{"compound": "amorphous InGaZnO₄ with a low mass density of 5.53 g cm⁻³", "system": "Ga atom (bonded to 4 O; 2.34 Å from the defect) at interstitial H (charge +1; as a hydroxyl; nearest metals Ga at 2.3 Å, Ga at 2.3 Å, Zn at 2.5 Å, In at 2.9 Å and In at 3.0 Å)", "method": "HSE06 on r²SCAN geometries", "remark": "such values missed their lab check; a learned potential made the glass; includes a lasting rearrangement of the glass", "⁷¹Ga quadrupolar coupling constant C_Q [MHz]": -22.9}